Calculated properties

Task: estimate the optB88-vdW//rev-vdW-DF2 result for the reaction Co(Me-amd)2* → Co(CH3NC(CH3)NCH2)(Me-amd)* + H* on Co/Si-terminated CoSi(100) precovered with 2.6 Me-amd per nm² (1.56 nm² cell, Me-amd: N,N'-dimethylacetamidinate) (remark: the same calculation in rev-vdW-DF2 missed its lab check on clean surfaces' barriers; the surface itself rearranges; the layer rearranges into a higher form than its reference, and a lower one may exist; any barrier to entering the layer is left out).
Answer: saddle-point energy with respect to the gaseous reactant -0.66 eV